Simulation summary

WF3* → WF2* + F* on the Si-terminated tetragonal WSi2(112) surface / harmonic transition-state theory on RPBE//rev-vdW-DF2 (remark: further bonds break past the saddle) / log10 of the forward rate constant in s⁻¹ (200 °C) 12.8 / log10 of the forward rate constant in s⁻¹ (300 °C) 12.8 / log10 of the forward rate constant in s⁻¹ (400 °C) 12.8 / log10 of the backward rate constant in s⁻¹ (300 °C, per site at unit coverages) -1.7